Q: What does r2SCAN+rVV10 give for a slab of Pca2_1 Hf0.5Zr0.5O2(111) in contact on both sides with the (111) surface of short-circuited iridium electrodes (6 cation planes thick, ordered alloy, fcc Ir strained to fit the film, abrupt single-domain model, polarization counted from cubic fluorite, with 1/2 N added for each outermost cation at its top interface, polarized toward the top interface, at the interface that the polarization points away from) (remark: not checked against measurements)?
A: The areal density of contacts from the film's O to the electrode's Ir is 8.8 per nm², the shortest length of contacts from the film's O to the electrode's Ir is 1.98 Å, the mean length of contacts from the film's O to the electrode's Ir is 2.14 Å, the areal density of contacts from the film's Hf to the electrode's Ir is 15.5 per nm², the shortest length of contacts from the film's Hf to the electrode's Ir is 2.98 Å and the mean length of contacts from the film's Hf to the electrode's Ir is 3.45 Å.